Computed values

We ran HSE06 hybrid DFT on an O vacancy near the interface of Hf<sub>0.5</sub>Zr<sub>0.5</sub>O<sub>2</sub>/SiO<sub>2</sub> on the Si(001) substrate (0.6 Å into the amorphous SiO2 from interface 2, the first interface of SiO2 with Hf0.5Zr0.5O2, at a site bonded to 2 Si, Fermi level at the VBM of Si, against O2 molecules) (remark: one site in one model; the carrier is trapped on other atoms nearby; not converged with the cell's size; not checked against measurements) and found that its E^f (q = +1) is 6.94 eV.

We ran HSE06 hybrid DFT on interstitial H in amorphous In-Ga-Sn-O with an In:Ga:Sn atomic ratio of 4:1:1 (mean over sites, Fermi level at the conduction band minimum, against ½H2) (remark: a learned potential made the glass; not checked against measurements) and found that its defect formation energy E^f[X^q] for q = +1 is -1.23 eV and its formation energy E<sub>form</sub> at net charge -1, using only hydride-type structures at net charge -1 is 1.54 eV.